Relaxed structures from a DFT study of interstitial Hf at the 30° Shockley partial in Si (Fd-3m)

They can include metastable forms and reference structures, such as a clean host or a free molecule. Learned potentials proposed many of the starting structures, and made any amorphous part.

The defect in the dipole's cell (HfSi576, charge +1, net moment 1 μB), relaxed in r2SCAN:
577
Lattice="20.5541 -18.8822 0.9265 19.5229 18.8822 -0.7957 0 0 15.3992" pbc="T T T"
Si 11.994 9.024 -0.315
Si 27.565 9.827 -0.262
Si 16.501 5.888 -0.15
Si 25.38 6.671 -0.172
Si 25.362 9.02 -0.183
Si 14.233 9.808 -0.203
Si 14.259 12.177 -0.183
Si 16.552 3.532 -0.083
Si 23.227 3.533 -0.065
Si 23.171 5.884 -0.122
Si 18.726 6.668 -0.122
Si 18.707 9.024 -0.139
Si 20.93 9.807 -0.135
Si 20.939 12.163 -0.108
Si 23.158 12.949 -0.134
Si 16.5 12.953 -0.12
Si 16.557 15.313 -0.051
Si 23.193 15.305 -0.07
Si 21.02 2.741 -0.043
Si 18.8 16.106 -0.024
Si 12.381 -0.412 0.14
Si 18.914 -0.399 0.083
Si 14.553 0.388 0.068
Si 21.118 0.387 0.064
Si 12.424 -2.779 0.265
Si 25.765 -2.781 0.268
Si 28.088 -6.672 0.41
Si 10.289 -6.035 0.434
Si 10.285 -3.726 0.434
Si 30.324 -5.855 0.515
Si 30.326 -3.468 0.461
Si 8.049 -6.724 0.555
Si 5.877 -2.774 0.668
Si 32.58 -2.703 0.812
Si 5.951 -0.393 0.845
Si 3.786 0.408 0.935
Si 39.549 -0.409 1.058
Si 37.358 0.4 1.1
Si 32.749 -0.333 1.163
Si 4.067 2.761 1.159
Si 6.335 3.526 1.241
Si 6.379 5.89 1.318
Si 33.147 3.634 1.416
Si 33.144 5.968 1.477
Si 8.628 6.641 1.52
Si 28.69 6.72 1.629
Si 28.688 9.061 1.635
Si 10.878 9.83 1.584
Si 9.187 -0.625 1.714
Si 10.953 2.692 1.68
Si 30.928 3.007 1.741
Si 13.138 5.877 1.682
Si 26.501 5.885 1.739
Si 15.358 9.03 1.736
Si 13.176 3.514 1.763
Si 26.548 3.529 1.808
Si 19.842 5.881 1.812
Si 15.368 6.667 1.759
Si 22.058 6.664 1.803
Si 22.037 9.017 1.787
Si 17.589 9.81 1.782
Si 24.253 9.8 1.75
Si 24.254 12.149 1.773
Si 17.606 12.17 1.808
Si 19.836 12.953 1.825
Si 17.681 2.743 1.864
Si 24.346 2.741 1.86
Si 19.898 3.526 1.871
Si 19.886 15.31 1.894
Si 22.112 16.106 1.879
Si 28.791 -0.458 1.987
Si 15.597 -0.401 2.042
Si 22.262 -0.407 1.984
Si 11.247 0.366 2.036
Si 17.802 0.391 2.005
Si 24.464 0.389 1.959
Si 17.974 -16.115 2.087
Si 20.198 -15.319 2.072
Si 20.244 -12.962 2.146
Si 20.178 -3.537 2.115
Si 15.727 -2.755 2.128
Si 22.396 -2.758 2.124
Si 22.474 -12.18 2.165
Si 15.836 -12.147 2.196
Si 15.828 -9.8 2.226
Si 22.489 -9.821 2.196
Si 18.044 -9.023 2.19
Si 24.722 -9.045 2.246
Si 18.018 -6.671 2.179
Si 24.711 -6.683 2.227
Si 13.572 -5.906 2.241
Si 20.235 -5.891 2.171
Si 13.528 -3.553 2.191
Si 26.911 -3.539 2.238
Si 11.39 -9.065 2.347
Si 26.945 -5.903 2.31
Si 9.17 -2.885 2.326
Si 29.152 -2.755 2.343
Si 30.854 0.661 2.348
Si 29.203 -9.859 2.406
Si 11.377 -6.726 2.369
Si 31.451 -6.672 2.472
Si 6.942 -5.956 2.499
Si 6.961 -3.618 2.543
Si 33.694 -5.901 2.653
Si 33.737 -3.531 2.721
Si 7.256 0.363 2.693
Si 36.003 -2.77 2.803
Si 2.715 -0.408 2.853
Si 0.524 0.399 2.901
Si 36.237 -0.408 2.996
Si 34.061 0.415 3.072
Si 7.481 2.703 3.148
Si 34.199 2.786 3.302
Si 32.033 6.722 3.425
Si 9.751 3.429 3.536
Si 9.755 5.82 3.478
Si 11.995 9.024 3.537
Si 29.761 3.736 3.623
Si 29.79 6.041 3.562
Si 11.991 6.644 3.58
Si 14.23 9.816 3.647
Si 27.58 9.812 3.589
Si 14.32 2.734 3.729
Si 27.639 2.765 3.741
Si 16.495 5.883 3.701
Si 23.18 5.881 3.725
Si 18.721 6.665 3.729
Si 25.39 6.671 3.673
Si 18.706 9.023 3.709
Si 25.368 9.022 3.663
Si 20.93 9.807 3.714
Si 14.25 12.187 3.667
Si 20.945 12.165 3.739
Si 16.492 12.957 3.733
Si 23.167 12.951 3.713
Si 21.025 2.741 3.806
Si 16.545 3.525 3.769
Si 23.232 3.527 3.784
Si 16.542 15.318 3.805
Si 23.215 15.308 3.774
Si 18.783 16.107 3.83
Si 18.953 -0.398 3.922
Si 25.527 -0.408 3.92
Si 14.441 0.385 3.949
Si 21.156 0.388 3.906
Si 27.698 0.403 3.866
Si 21.279 -16.117 3.99
Si 16.892 -15.308 4.033
Si 23.521 -15.324 4.017
Si 19.057 -2.751 4.03
Si 12.228 -0.43 4.046
Si 16.921 -12.952 4.105
Si 23.578 -12.965 4.093
Si 19.142 -12.17 4.08
Si 19.148 -9.814 4.112
Si 21.372 -9.034 4.117
Si 21.351 -6.678 4.105
Si 16.905 -5.892 4.105
Si 23.578 -5.902 4.135
Si 16.849 -3.54 4.053
Si 23.525 -3.546 4.071
Si 12.417 -2.776 4.122
Si 25.747 -2.754 4.117
Si 25.82 -12.192 4.16
Si 12.511 -9.829 4.244
Si 25.845 -9.826 4.185
Si 14.717 -9.026 4.162
Si 14.694 -6.678 4.154
Si 28.086 -9.051 4.304
Si 28.094 -6.673 4.261
Si 10.246 -5.915 4.291
Si 10.226 -3.554 4.298
Si 30.359 -3.488 4.318
Si 8.046 -6.724 4.406
Si 30.336 -5.869 4.368
Si 5.919 -2.794 4.511
Si 6.133 -0.432 4.631
Si 32.632 -2.744 4.655
Si 3.926 0.39 4.736
Si 30.918 0.619 4.806
Si 39.469 -0.405 4.934
Si 32.977 -0.407 4.995
Si 37.266 0.401 4.988
Si 4.089 2.753 4.996
Si 6.351 3.516 5.073
Si 6.388 5.884 5.159
Si 33.137 3.625 5.255
Si 33.144 5.96 5.326
Si 30.939 2.88 5.425
Si 8.634 6.64 5.365
Si 10.879 9.829 5.438
Si 10.925 2.678 5.545
Si 13.129 5.866 5.536
Si 28.692 6.731 5.522
Si 28.688 9.066 5.511
Si 13.161 3.498 5.618
Si 26.497 5.903 5.598
Si 15.361 6.66 5.608
Si 22.061 6.663 5.649
Si 15.356 9.024 5.582
Si 22.038 9.016 5.635
Si 17.589 9.806 5.629
Si 24.253 9.797 5.598
Si 24.25 12.145 5.626
Si 28.965 -0.373 5.721
Si 17.685 2.745 5.712
Si 24.338 2.743 5.722
Si 19.901 3.527 5.72
Si 26.531 3.55 5.66
Si 19.845 5.882 5.659
Si 17.61 12.165 5.652
Si 19.839 12.952 5.669
Si 19.893 15.31 5.734
Si 22.121 16.107 5.716
Si 15.633 -0.401 5.848
Si 17.828 0.393 5.828
Si 24.442 0.39 5.839
Si 17.953 -16.115 5.946
Si 20.184 -15.32 5.927
Si 22.246 -0.405 5.86
Si 20.237 -12.962 5.998
Si 15.832 -12.15 6.046
Si 22.468 -12.176 6.017
Si 22.488 -9.817 6.046
Si 18.042 -9.024 6.042
Si 18.015 -6.672 6.033
Si 20.233 -5.892 6.023
Si 13.535 -3.555 6.04
Si 20.175 -3.538 5.967
Si 15.732 -2.755 5.97
Si 22.392 -2.757 5.976
Si 11.091 0.346 5.986
Si 15.826 -9.803 6.077
Si 24.723 -9.039 6.097
Si 24.715 -6.676 6.075
Si 13.578 -5.907 6.084
Si 26.917 -3.521 6.074
Si 29.156 -2.706 6.149
Si 11.389 -9.065 6.174
Si 11.381 -6.729 6.171
Si 26.95 -5.888 6.153
Si 29.204 -9.861 6.255
Si 31.45 -6.673 6.331
Si 9.144 -2.875 6.303
Si 6.937 -5.962 6.355
Si 6.944 -3.624 6.422
Si 33.692 -5.903 6.518
Si 33.735 -3.534 6.599
Si 2.771 -0.405 6.642
Si 7.093 0.392 6.645
Si 35.995 -2.767 6.67
Si 0.576 0.399 6.699
Si 36.149 -0.402 6.914
Si 9.143 -0.623 6.957
Si 33.942 0.427 7.017
Si 7.452 2.721 7.018
Si 34.163 2.786 7.162
Si 9.748 5.825 7.332
Si 32.033 6.722 7.274
Si 9.735 3.438 7.392
Si 29.847 3.556 7.424
Si 29.833 5.915 7.398
Si 11.987 6.643 7.432
Si 11.996 9.021 7.387
Si 27.568 9.824 7.443
Si 16.5 5.889 7.549
Si 25.381 6.675 7.527
Si 25.362 9.023 7.515
Si 14.234 9.806 7.496
Si 14.262 12.173 7.515
Si 27.834 0.423 7.65
Si 14.333 2.735 7.576
Si 27.659 2.768 7.572
Si 16.552 3.533 7.617
Si 23.226 3.531 7.639
Si 23.173 5.884 7.578
Si 18.725 6.668 7.577
Si 18.707 9.025 7.559
Si 20.93 9.808 7.563
Si 20.938 12.164 7.589
Si 16.502 12.95 7.579
Si 23.158 12.95 7.563
Si 16.563 15.309 7.649
Si 23.192 15.306 7.627
Si 25.627 -0.401 7.74
Si 21.019 2.74 7.659
Si 18.804 16.105 7.675
Si 21.296 -16.117 7.827
Si 12.38 -0.412 7.839
Si 18.916 -0.398 7.784
Si 14.552 0.388 7.768
Si 21.121 0.387 7.765
Si 16.867 -15.314 7.892
Si 23.535 -15.326 7.854
Si 23.584 -12.967 7.935
Si 19.136 -12.173 7.932
Si 16.842 -3.537 7.905
Si 23.532 -3.539 7.918
Si 19.05 -2.751 7.881
Si 16.914 -12.957 7.958
Si 25.827 -12.197 8.004
Si 19.148 -9.816 7.962
Si 25.847 -9.828 8.031
Si 14.711 -9.03 8.013
Si 21.373 -9.034 7.968
Si 14.685 -6.681 8.007
Si 21.356 -6.676 7.954
Si 16.896 -5.891 7.956
Si 23.583 -5.897 7.983
Si 12.424 -2.779 7.965
Si 25.757 -2.751 7.96
Si 12.497 -9.814 8.095
Si 28.089 -6.666 8.108
Si 10.289 -6.035 8.134
Si 10.285 -3.726 8.134
Si 28.086 -9.047 8.151
Si 30.324 -5.844 8.211
Si 30.329 -3.451 8.157
Si 8.05 -6.726 8.257
Si 5.876 -2.773 8.366
Si 32.6 -2.722 8.523
Si 5.95 -0.393 8.539
Si 3.785 0.408 8.627
Si 39.558 -0.409 8.749
Si 37.371 0.399 8.793
Si 4.067 2.762 8.855
Si 6.335 3.526 8.939
Si 32.82 -0.379 8.959
Si 6.379 5.891 9.017
Si 33.124 3.612 9.134
Si 33.141 5.951 9.176
Si 8.629 6.643 9.218
Si 28.705 6.711 9.325
Si 28.694 9.052 9.339
Si 10.877 9.836 9.282
Si 9.185 -0.624 9.413
Si 10.952 2.692 9.38
Si 30.915 2.889 9.394
Si 13.139 5.876 9.383
Si 26.505 5.904 9.439
Si 15.358 9.03 9.436
Si 24.251 9.805 9.447
Si 13.176 3.513 9.463
Si 26.551 3.555 9.499
Si 19.842 5.882 9.511
Si 15.368 6.667 9.459
Si 22.058 6.668 9.5
Si 22.037 9.02 9.485
Si 17.59 9.809 9.482
Si 17.608 12.168 9.508
Si 24.252 12.152 9.471
Si 19.837 12.953 9.524
Si 28.821 -0.387 9.649
Si 24.479 0.392 9.647
Si 17.681 2.744 9.565
Si 24.356 2.746 9.563
Si 19.899 3.528 9.573
Si 19.888 15.309 9.594
Si 22.114 16.106 9.577
Si 15.597 -0.401 9.741
Si 22.274 -0.402 9.683
Si 11.246 0.366 9.736
Si 17.802 0.392 9.704
Si 17.982 -16.116 9.778
Si 20.203 -15.319 9.766
Si 20.246 -12.962 9.844
Si 20.179 -3.536 9.814
Si 15.727 -2.754 9.828
Si 22.396 -2.755 9.821
Si 15.829 -12.154 9.899
Si 22.475 -12.179 9.863
Si 15.826 -9.805 9.926
Si 22.49 -9.82 9.895
Si 18.042 -9.025 9.89
Si 24.722 -9.043 9.944
Si 18.018 -6.672 9.878
Si 24.71 -6.682 9.925
Si 13.573 -5.905 9.941
Si 20.235 -5.89 9.87
Si 13.529 -3.552 9.891
Si 26.902 -3.533 9.925
Si 30.882 0.613 9.933
Si 11.39 -9.062 10.048
Si 26.942 -5.896 10.006
Si 9.169 -2.884 10.025
Si 29.124 -2.711 10.015
Si 29.203 -9.857 10.104
Si 11.377 -6.724 10.07
Si 31.452 -6.663 10.169
Si 6.941 -5.952 10.197
Si 6.96 -3.615 10.242
Si 33.702 -5.912 10.356
Si 33.749 -3.548 10.426
Si 7.253 0.364 10.391
Si 36.016 -2.776 10.506
Si 2.722 -0.408 10.548
Si 0.533 0.399 10.595
Si 36.307 -0.422 10.709
Si 34.15 0.39 10.789
Si 7.479 2.703 10.848
Si 34.237 2.763 10.988
Si 32.035 6.719 11.12
Si 9.749 3.43 11.235
Si 9.755 5.821 11.178
Si 11.994 9.026 11.235
Si 29.807 3.694 11.31
Si 29.802 6.009 11.258
Si 11.99 6.645 11.279
Si 14.231 9.813 11.35
Si 27.579 9.819 11.281
Si 14.32 2.734 11.429
Si 27.656 2.78 11.425
Si 16.496 5.883 11.401
Si 23.18 5.889 11.422
Si 18.721 6.666 11.428
Si 25.388 6.686 11.367
Si 18.707 9.023 11.41
Si 25.366 9.033 11.361
Si 20.93 9.808 11.414
Si 14.253 12.183 11.373
Si 20.945 12.165 11.439
Si 16.496 12.953 11.435
Si 23.167 12.951 11.413
Si 27.693 0.422 11.531
Si 21.031 2.743 11.506
Si 16.545 3.526 11.469
Si 23.239 3.536 11.481
Si 16.549 15.312 11.509
Si 23.215 15.308 11.475
Si 18.789 16.106 11.532
Si 18.953 -0.396 11.62
Si 25.529 -0.406 11.617
Si 14.44 0.385 11.649
Si 21.156 0.39 11.599
Si 21.283 -16.117 11.685
Si 16.911 -15.31 11.725
Si 23.524 -15.323 11.714
Si 19.059 -2.75 11.728
Si 12.227 -0.429 11.745
Si 16.929 -12.955 11.802
Si 23.58 -12.964 11.791
Si 19.146 -12.17 11.778
Si 19.15 -9.814 11.81
Si 21.374 -9.034 11.817
Si 21.352 -6.677 11.804
Si 16.906 -5.891 11.804
Si 23.578 -5.901 11.834
Si 16.851 -3.539 11.752
Si 23.524 -3.544 11.769
Si 12.417 -2.774 11.821
Si 25.745 -2.753 11.812
Si 25.822 -12.191 11.859
Si 12.513 -9.831 11.942
Si 25.846 -9.824 11.883
Si 14.718 -9.027 11.861
Si 14.695 -6.678 11.854
Si 28.086 -9.047 12.001
Si 28.095 -6.667 11.956
Si 10.245 -5.912 11.99
Si 10.226 -3.552 11.997
Si 30.341 -3.456 11.999
Si 8.045 -6.718 12.104
Si 30.333 -5.848 12.059
Si 5.918 -2.793 12.21
Si 32.633 -2.749 12.347
Si 6.131 -0.431 12.332
Si 3.923 0.39 12.438
Si 30.978 0.561 12.392
Si 39.503 -0.408 12.639
Si 33.039 -0.422 12.684
Si 37.314 0.399 12.693
Si 4.086 2.754 12.697
Si 6.349 3.517 12.774
Si 33.186 3.609 12.936
Si 6.388 5.885 12.859
Si 33.155 5.949 13.01
Si 31.01 2.816 13.117
Si 8.633 6.641 13.064
Si 10.877 9.836 13.133
Si 10.924 2.678 13.244
Si 13.128 5.866 13.235
Si 28.684 6.744 13.187
Si 28.687 9.078 13.202
Si 28.973 -0.423 13.345
Si 13.16 3.499 13.317
Si 26.547 3.569 13.336
Si 26.493 5.916 13.291
Si 15.362 6.66 13.309
Si 22.061 6.666 13.347
Si 15.356 9.023 13.284
Si 22.037 9.018 13.335
Si 17.589 9.805 13.331
Si 24.252 9.798 13.3
Si 24.25 12.146 13.328
Si 17.686 2.745 13.411
Si 24.35 2.757 13.418
Si 19.902 3.528 13.418
Si 19.845 5.882 13.359
Si 17.611 12.164 13.355
Si 19.84 12.952 13.372
Si 19.894 15.309 13.437
Si 22.122 16.107 13.419
Si 15.633 -0.401 13.547
Si 17.828 0.393 13.526
Si 24.428 0.405 13.515
Si 17.97 -16.116 13.64
Si 20.194 -15.319 13.626
Si 22.238 -0.403 13.554
Si 20.242 -12.961 13.697
Si 15.839 -12.153 13.742
Si 22.471 -12.176 13.716
Si 22.488 -9.818 13.745
Si 18.044 -9.024 13.741
Si 18.017 -6.671 13.732
Si 20.234 -5.891 13.722
Si 13.535 -3.554 13.739
Si 20.177 -3.537 13.667
Si 15.733 -2.754 13.669
Si 22.394 -2.755 13.675
Si 11.091 0.347 13.686
Si 15.829 -9.804 13.775
Si 24.722 -9.042 13.796
Si 24.713 -6.68 13.774
Si 13.579 -5.906 13.782
Si 26.907 -3.536 13.766
Si 11.391 -9.062 13.869
Si 11.381 -6.726 13.869
Si 26.948 -5.899 13.853
Si 29.142 -2.728 13.861
Si 29.204 -9.858 13.953
Si 31.448 -6.664 14.024
Si 9.144 -2.874 14.003
Si 6.936 -5.959 14.053
Si 6.943 -3.622 14.122
Si 33.691 -5.898 14.22
Si 33.73 -3.527 14.298
Si 2.776 -0.406 14.35
Si 7.091 0.392 14.347
Si 35.994 -2.765 14.366
Si 0.583 0.398 14.411
Si 36.176 -0.401 14.602
Si 9.142 -0.622 14.658
Si 33.974 0.439 14.688
Si 7.45 2.721 14.718
Si 34.188 2.789 14.855
Si 9.748 5.826 15.032
Si 32.055 6.725 14.958
Si 9.734 3.438 15.092
Si 29.822 3.645 15.134
Si 29.83 5.99 15.08
Si 11.986 6.645 15.13
Hf 30.184 1.066 15.214
Si 14.333 2.735 15.275
Si 27.636 2.77 15.257
Si 25.552 -0.438 15.428
Si 27.728 0.378 15.413
Si 21.294 -16.117 15.532
Si 16.887 -15.311 15.587
Si 23.534 -15.326 15.557
Si 23.584 -12.967 15.636
Si 19.141 -12.171 15.631
Si 16.842 -3.537 15.604
Si 23.529 -3.545 15.62
Si 19.05 -2.751 15.58
Si 16.921 -12.954 15.655
Si 25.826 -12.198 15.704
Si 19.15 -9.814 15.661
Si 25.846 -9.83 15.731
Si 14.714 -9.029 15.71
Si 21.374 -9.034 15.668
Si 14.685 -6.68 15.705
Si 21.355 -6.677 15.653
Si 16.896 -5.89 15.655
Si 23.583 -5.901 15.683
Si 12.498 -9.81 15.789
Si 28.085 -9.051 15.852
